Calculated properties

compound  symmetry  case  theory  result
monoclinic LaMgVO5  P21/c, no. 14  -  r2SCAN+U  formation energy -3.08 eV per atom
HfNbN2  I41/amd  -  r2SCAN  formation energy -1.50 eV per atom
monoclinic Sr3SnI2  C2/m, no. 12  temperature: 900, bands: hse06  Boltzmann transport with scattering in proportion to the density of states (r2SCAN's bands fitted to HSE06's, with spin-orbit coupling)  Seebeck coefficient α (no doping, 900 K, 1/τ ∝ DOS) -401 μV/K
cubic Lu3Al3V2O12  Ia-3d, no. 230  temperature: 300  Boltzmann equation in PET-OMat, on a structure that the potential relaxed and DFT didn't  fractional contribution of the wave-like channel to κph at T = 300 K from the BTE using a machine-learning potential (MLP) 26.07 %; four-phonon scattering fraction for heat-carrying phonons at 300 K (BTE, MLIP) 4.0 %; thermal-conductivity-weighted median phonon mean free path at 300 K from the BTE with a machine-learning interatomic potential 98.4 nm; lattice thermal conductivity κa at 300 K (Boltzmann transport, ML potential) 3.97 W m⁻¹ K⁻¹; lattice thermal conductivity along the b axis at 300 K from the Boltzmann transport equation with a machine-learning potential 3.97 W m⁻¹ K⁻¹; κph ∥ c (300 K, BTE, ML potential) 3.97 W m⁻¹ K⁻¹